Within DFT (PBEsol), the Si(111) surface with 2/3 ML of I and 1/3 ML of H at a strain of +0.5% is found to have an energy change upon grafting of -0.444 eV per site.
the (111) diamond surface with 2/3 ML F and 1/3 ML H coverage at a strain of +1% was studied in DFT (PBEsol), where its energy change upon grafting equals 0.686 eV per site.